At the r2SCAN level, Bi3Ca9N2 in P-3m1 shows a computed E_gap of 0.0 eV.

According to HSE06, Ga4HgP4Se in R3m has a computed E_gap of 1.7 eV.